Simulation summary

With r²SCAN, we obtain for VPt₂Al₄ (#166) a μ_0M of 0.27 T and a spin polarization ratio at the Fermi level of 33 %.
Calculations on Sc₄SiSb (#15) with r²SCAN yield a μ_0M of 0.23 T and a spin polarization ratio at the Fermi level of -5 %.
Calculations on Fr₂LiCrF₆ (#164) with r²SCAN+U yield a μ_0M of 0.20 T.
Calculations on ScTi₅Co₆ (#71) with r²SCAN yield a μ_0M of 0.33 T and a spin polarization ratio at the Fermi level of 63 %.
Calculations on SrV₄O₈ (#12) with r²SCAN+U yield a μ_0M of 0.39 T.
Calculations on Ca₂TiIrO₆ (#14) with r²SCAN yield a μ_0M of 0.10 T and a spin polarization ratio at the Fermi level of -100 %.
With r²SCAN, we obtain for barium hexafluororhodate(IV) (#166) a μ_0M of 0.10 T.
Calculations on CrMnNi2 (I-4m2) with r²SCAN yield a μ_0M of 0.26 T and a spin polarization ratio at the Fermi level of -73 %.
Calculations on CaFe₁₂B₆ (#166) with r²SCAN yield a μ_0M of 1.54 T and a spin polarization ratio at the Fermi level of -31 %.
Calculations on Ba₄P (#43) with r²SCAN+rVV10 yield a μ_0M of 0.040 T and a spin polarization ratio at the Fermi level of -22 %.
With r²SCAN, we obtain for Y₂AgGa (#38) a μ_0M of 0.041 T and a spin polarization ratio at the Fermi level of 21 %.
Calculations on Cu₃GaF₈ (#5) with r²SCAN yield a μ_0M of 0.15 T and a spin polarization ratio at the Fermi level of -100 %.